Calculated properties

Within HSE06 hybrid DFT, BiCl₄Dy₃O₄ [No. 99] (remark: 4f levels left out) is found to have a theoretical band gap of 5.15 eV.
Fe₂O₉S₂ [No. 64] was studied in Meep, on r2SCAN+U with the gap of HSE06, where its wire-grid extinction ratio at 248 nm equals 16.7 dB and its wire-grid transmittance at 248 nm equals 56 %.
In experiments on CaGa2S4 (orthorhombic, Fddd), the band gap is 4.2 eV. calcium gallium sulfide (CaGa₂S₄) [No. 166] was studied in HSE06 hybrid DFT, where its theoretical band gap equals 1.75 eV.
The (013) surface of Mg3Ag2Ga9 [Immm] was studied in r2SCAN meta-GGA, where its surface energy equals 0.70 J/m2.
CdMg₂Se₅Zn₂ [No. 44] was studied in HSE06 hybrid DFT, where its volume equals 25.6 Å³/atom.
CeO₅Te [No. 15] was studied in a photodiode's simulation (drift-diffusion, with HSE06's gap and AMSET on r2SCAN's bands), where its photodiode bandwidth equals 0.69 GHz, its bandwidth-efficiency product equals 0.69 GHz, its saturation current density equals 86.6 A/cm² and its quantum efficiency at 248 nm equals 100 %.
Within the RPA on the rivals' mixture (on r2SCAN's orbitals), ZnBeO2 [Pna21] is found to have an energy above the rivals' mixture by the RPA of 31 meV per atom.
Within r2SCAN meta-GGA, ZrGe2O6 [Pbcn] (remark: without LO-TO splitting) is found to have a top optical phonon of 830 cm-1.
Within r2SCAN meta-GGA, LaNbO₆Sr₂ [No. 14] is found to have a shear modulus of 58 GPa and a Young's modulus of 151 GPa.
AgAlCdTe₃ [No. 8] was studied in r2SCAN meta-GGA, where its bulk modulus equals 44 GPa.
Within HSEsol, Mg₃SSe₂ [No. 164] is found to have an energy of formation of -1.49 eV/atom.
Within r2SCAN meta-GGA, Ca₂O₈Zr₃ [No. 12] is found to have a lattice thermal conductivity in r2SCAN at 300 K in the best direction of 7.36 W/(m K).